Simulation summary

At the vdW-DF3-opt1 level, a neutral Ti vacancy (site 2 of 4) in Ti4Nb3 in P21/m (28-atom cell) shows a DOS near E$_F$ (about ±0.4 eV) of 1.430 states/eV per atom.
At the TASK level, a neutral Ir interstitial in Ca3Ir2Si4 in C2/m (27-atom cell) shows a DOS near E$_F$ (about ±0.4 eV) of 0.315 states/eV per atom.
According to r2SCAN meta-GGA, Nb incorporated on the Rh sublattice (NbRh) in Co3 Rh1 in #221 (1 in 8) has a DOS near E$_F$ (about ±0.4 eV) of 0.842 states/eV per atom, an electron spin polarization in an energy window around E$_F$ of -56.17 %, a net spin magnetisation per cell of 52.02 Bohr magnetons and a maximum spin magnetic moment on a single atom of 2.076 Bohr magnetons.
At the optB88-vdW level, a neutral In vacancy (site 2 of 2) in In4Al3Sb7 in Imm2 (28-atom cell, from the pure elements) (remark: doubtful: it includes the strain energy of another functional's geometry) shows a defect formation enthalpy ΔH$_f$ of 1.88 eV.
According to r²SCAN+D3(BJ), Se8 Sn3 Zr1 in #10 has a V/N of 26.4 Å³ per atom.
According to DFT-LDA, a neutral vacant Sr site (VSr) (15-fold site) in Al2 Ga3 Sr3 in #11 (32-atom cell) has a DOS near E$_F$ (about ±0.4 eV) of 0.441 states/eV per atom.
At the vdW-DF3-opt2 level, Al1 As1 B3 N1 P2 in #6 (remark: doubtful: it includes the strain energy of another functional's geometry) shows a formation energy of -0.35 eV per atom.
At the r2SCAN meta-GGA level, a neutral Se vacancy (site 1 of 2) in Zn2SSe in Pmc21 (32-atom cell) shows an average outward displacement of the defect's nearest neighbors of -0.284 Å and a maximum host-atom displacement of 0.682 Å.